When CsCl-type PuRu (Pm-3m) is calculated with r²SCAN, the electronic density of states at the Fermi level N(E$_F$) is 1.53 per eV per atom.